Calculated properties

- 4H-SiC (space group P63mc), B on Si's site next to Mg on Si's site, 4H polytype, charge -1, spin 1, on the quasi-cubic site of Si and the quasi-cubic site of Si, about C1 symmetry, nucleus: Si with 4 C at 1.87 to 1.91 Å, 1.89 Å from the atom with the most spin: DD-PBE0 on HSE06 geometries (remark: the ground state is unsure; the isotropic part lacks core polarization) isotropic HFCC of ²⁹Si 13.7 MHz, anisotropic part b of the silicon-29 hyperfine interaction (where A∥ = a + 2b) -0.48 MHz
- diamond cubic Si (space group Fd-3m), Ga on Si's site next to Pt on Si's site, charge 0, spin 1/2, about Cs symmetry, nucleus: Si with 4 Si at 2.35 to 2.36 Å, 5.88 Å from the atom with the most spin, mean of 2 alike: PBEsol on HSE06 geometries (remark: the isotropic part lacks core polarization) isotropic HFCC of ²⁹Si -21.9 MHz, anisotropic part b of the silicon-29 hyperfine interaction (where A∥ = a + 2b) -3.68 MHz
- baddeleyite (zirconium dioxide), defect pair of substitutional Ge on the Zr site and substitutional Si on the Zr site ($\mathrm{Ge_{Zr}}$–$\mathrm{Si_{Zr}}$), charge -1, spin 1/2, about C1 symmetry, nucleus: Si with 4 O at 1.65 to 1.71 Å, part of the defect, 3.95 Å from the atom with the most spin: r²SCAN on HSE06 geometries (remark: this charge is never the stable one; the isotropic part lacks core polarization) isotropic HFCC of ²⁹Si -3.06 MHz, anisotropic part b of the silicon-29 hyperfine interaction (where A∥ = a + 2b) 0.23 MHz
- orthorhombic disilicon dinitride oxide (Si$_{2}$N$_{2}$O) (space group Cmc2$_{1}$), defect pair of substitutional B on the Si site and a N-on-O antisite defect ($\mathrm{B_{Si}}$–$\mathrm{N_{O}}$), charge -1, spin 1/2, about C1 symmetry, nucleus: Si with 4 N at 1.69 to 1.75 Å, 1.69 Å from the atom with the most spin: PBEsol on HSE06 geometries (remark: the isotropic part lacks core polarization) isotropic HFCC of ²⁹Si 30.2 MHz, anisotropic part b of the silicon-29 hyperfine interaction (where A∥ = a + 2b) -1.86 MHz
- beta-silicon nitride, defect pair of substitutional C on the N site and a Si-on-N antisite defect ($\mathrm{C_{N}}$–$\mathrm{Si_{N}}$), charge -1, spin 1/2, on the N site with 3 Si at a mean 1.73 Å and the N site with 3 Si at a mean 1.73 Å, about C1 symmetry, nucleus: Si with 3 N at 1.74 to 1.79 Å and 1 C at 1.86 Å, 2.79 Å from the atom with the most spin: r²SCAN on HSE06 geometries (remark: this charge is never the stable one; the isotropic part lacks core polarization) isotropic HFCC of ²⁹Si -11.5 MHz, anisotropic part b of the silicon-29 hyperfine interaction (where A∥ = a + 2b) -5.01 MHz
- alpha-quartz SiO2 (space group P3221), As on Si's site next to S on O's site, charge 0, spin 1/2, about C1 symmetry, nucleus: Si with 4 O at 1.61 to 1.62 Å, 3.96 Å from the atom with the most spin: r²SCAN on HSE06 geometries (remark: the isotropic part lacks core polarization) isotropic HFCC of ²⁹Si -12.4 MHz, anisotropic part b of the silicon-29 hyperfine interaction (where A∥ = a + 2b) -0.80 MHz
- tetragonal hafnium orthosilicate (HfSiO$_{4}$) (space group I4$_{1}$/amd), defect pair of a Si-on-Hf antisite defect and substitutional Ti on the Hf site ($\mathrm{Si_{Hf}}$–$\mathrm{Ti_{Hf}}$), charge +1, spin 1/2, about C1 symmetry, nucleus: Si with 4 O at 1.56 to 1.68 Å, 1.68 Å from the atom with the most spin: DD-PBE0 on HSE06 geometries (remark: the isotropic part lacks core polarization) isotropic HFCC of ²⁹Si 27.3 MHz, anisotropic part b of the silicon-29 hyperfine interaction (where A∥ = a + 2b) -0.81 MHz
- HfO2 (space group Pca21), Sc on Hf's site next to Si on Hf's site, charge -2, spin 1/2, about C1 symmetry, nucleus: Si with 3 O at 1.68 to 1.70 Å, part of the defect and with the most spin: DD-PBE0 on HSE06 geometries (remark: the electron may be partly the host's own; the isotropic part lacks core polarization) isotropic HFCC of ²⁹Si -1679 MHz, anisotropic part b of the silicon-29 hyperfine interaction (where A∥ = a + 2b) -58.8 MHz
- zinc-blende InP (space group F-43m), O on P's site next to Si on In's site, charge +1, spin 1/2, about Cs symmetry, nucleus: Si with 1 O at 1.62 Å and 3 P at 2.30 to 2.37 Å, part of the defect, 4.22 Å from the atom with the most spin: hybrid DFT (HSE06) (remark: this charge is never the stable one; the isotropic part lacks core polarization) isotropic HFCC of ²⁹Si -14.0 MHz, anisotropic part b of the silicon-29 hyperfine interaction (where A∥ = a + 2b) -2.12 MHz
- wurtzite AlN (space group P63mc), Sc on Al's site next to Si on Al's site, charge 0, spin 1/2, about C1 symmetry, nucleus: Si with 4 N at 1.71 to 1.79 Å, part of the defect, 3.18 Å from the atom with the most spin: r²SCAN on HSE06 geometries (remark: the isotropic part lacks core polarization) isotropic HFCC of ²⁹Si -37.7 MHz, anisotropic part b of the silicon-29 hyperfine interaction (where A∥ = a + 2b) -1.81 MHz
- zircon (ZrSiO$_{4}$), defect pair of the O vacancy and the O vacancy ($\mathrm{V_{O}}$–$\mathrm{V_{O}}$), charge +1, spin 1/2, about C2v symmetry, nucleus: Si with 2 O at 1.65 Å, with the most spin: hybrid DFT (HSE06) (remark: the isotropic part lacks core polarization) isotropic HFCC of ²⁹Si 66.3 MHz, anisotropic part b of the silicon-29 hyperfine interaction (where A∥ = a + 2b) -33.3 MHz